Within PBEsol on HSE06 geometries, a potassium-on-aluminum substitution in AlN (Q = -1, S = 1/2, point group ~Cs) is found to have a net spin on all the Al atoms of 0.02 electrons, a net spin on all the K atoms of 0.05 electrons and a net spin on all the N atoms of 0.93 electrons.
The complex formed by a native carbon interstitial and aluminum at a substitutional site in cubic diamond (C) (Q = -2, S = 1/2, point group ~Cs) was studied in r2SCAN on HSE06 geometries, where its net spin on all the Al atoms equals 0.00 electrons and its net spin on all the C atoms equals 1.00 electrons.
Al on Si's site next to Mg on Si's site in beta-Si3N4 (P63/m) (charge 0, spin 1/2, about C1 symmetry) was studied in PBEsol on HSE06 geometries, where its net spin on all the Al atoms equals 0.00 electrons, its net spin on all the Mg atoms equals 0.00 electrons, its net spin on all the N atoms equals 1.01 electrons and its net spin on all the Si atoms equals 0.00 electrons.
Within PBEsol on HSE06 geometries, the complex formed by an yttrium-on-hafnium substitution and an aluminum-on-hafnium substitution in ferroelectric orthorhombic HfO2 (defect charge -1, electron spin 1/2, point symmetry ~C1) (remark: this charge is never the stable one; the electron may be partly the host's own) is found to have a net spin on all the Al atoms of -0.01 electrons, a net spin on all the Hf atoms of -0.01 electrons, a net spin on all the O atoms of 1.01 electrons and a net spin on all the Y atoms of 0.00 electrons.
C on Al's site next to Zn on Al's site in α-Al2O3 (R-3c) (charge +3, spin 3/2, about C3 symmetry) was studied in PBEsol on HSE06 geometries (remark: a state with opposed spins is lower; the ground state is unsure), where its net spin on all the Al atoms equals -0.01 electrons, its net spin on all the C atoms equals 0.00 electrons, its net spin on all the O atoms equals 3.01 electrons and its net spin on all the Zn atoms equals 0.00 electrons.
Within PBEsol on HSE06 geometries, the complex formed by a beryllium-on-gallium substitution and an aluminum-on-gallium substitution in β-Ga2O3 (C2/m) (charge +1, spin 1, on the Ga site with 4 O at a mean 1.84 Å and the Ga site with 6 O at a mean 2.00 Å, about C1 symmetry) is found to have a net spin on all the Al atoms of 0.00 electrons, a net spin on all the Be atoms of -0.01 electrons, a net spin on all the Ga atoms of -0.03 electrons and a net spin on all the O atoms of 2.04 electrons.
The complex formed by a magnesium-on-silicon substitution and an aluminum-on-silicon substitution in 4H-SiC (P6_3mc) (4H structure, defect charge -1, electron spin 1, one hexagonal and one quasicubic Si lattice site, nearly Cs-symmetric) was studied in HSE, where its net spin on all the Al atoms equals 0.01 electrons, its net spin on all the C atoms equals 1.83 electrons, its net spin on all the Mg atoms equals 0.11 electrons and its net spin on all the Si atoms equals 0.05 electrons.